DFT results

r2SCAN+rVV10 predicts that one Ar atom in InGaZnO4 (amorphous) (lowest-energy interstitial site of one cell, centre 2.1 Å from the nearest pristine host atom, shortest contact with the host Ar···O 2.70 Å, static configuration) (remark: a learned potential made the glass; bonds of the glass change) has a harmonic wavenumber of the guest with the glass held still (highest mode) of 250 cm-1, a harmonic wavenumber of the guest with the glass held still (2nd highest mode) of 170 cm-1 and a harmonic wavenumber of the guest with the glass held still (3rd highest mode) of 130 cm-1. r2SCAN+rVV10 predicts that one N2 molecule in B-doped silica glass with B/Si = 4/15 (simulated as Si30B8O72) (lowest-energy interstitial site of one cell, centre 3.16 Å from the nearest pristine host atom, shortest contact with the host N···O 3.08 Å, static configuration) (remark: the glass is a bond-switching model) has a harmonic wavenumber of the guest with the glass held still (highest mode) of 2500 cm-1, a harmonic wavenumber of the guest with the glass held still (2nd highest mode) of 130 cm-1, a harmonic wavenumber of the guest with the glass held still (3rd highest mode) of 110 cm-1, a harmonic wavenumber of the guest with the glass held still (4th highest mode) of 100 cm-1, a harmonic wavenumber of the guest with the glass held still (5th highest mode) of 90 cm-1 and a harmonic wavenumber of the guest with the glass held still (6th highest mode) of 50 cm-1. r2SCAN+rVV10 predicts that one NH3 molecule in GeO2 (amorphous) (lowest-energy interstitial site of one cell, centre 2.49 Å from the nearest pristine host atom, shortest contact with the host H···O 1.98 Å, static configuration) (remark: a learned potential made the glass) has a harmonic wavenumber of the guest with the glass held still (7th highest mode) of 790 cm-1, a harmonic wavenumber of the guest with the glass held still (8th highest mode) of 720 cm-1, a harmonic wavenumber of the guest with the glass held still (9th highest mode) of 380 cm-1, a harmonic wavenumber of the guest with the glass held still (10th highest mode) of 280 cm-1 and a harmonic wavenumber of the guest with the glass held still (11th highest mode) of 190 cm-1. r2SCAN+rVV10 predicts that one CO2 molecule in GeS2 (amorphous) (lowest-energy interstitial site of one cell, centre 3.14 Å from the nearest pristine host atom, shortest contact with the host O···S 3.13 Å, static configuration) (remark: a learned potential made the glass) has a harmonic wavenumber of the guest with the glass held still (7th highest mode) of 60 cm-1, a harmonic wavenumber of the guest with the glass held still (8th highest mode) of 50 cm-1 and a harmonic wavenumber of the guest with the glass held still (9th highest mode) of 40 cm-1.